Calculated properties

Crystal & Symmetry & Theory & Result \\
\hline
GdYIn$_{2}$O$_{6}$ & Cm & PBE & mean distance from Gd to its 6 nearest neighbours 2.349 Å; mean distance from Y to its 6 nearest neighbours 2.323 Å \\
gadolinium orthoaluminate & C2/m & PBEsol & mean distance from Gd to its 6 nearest neighbours 2.330 Å \\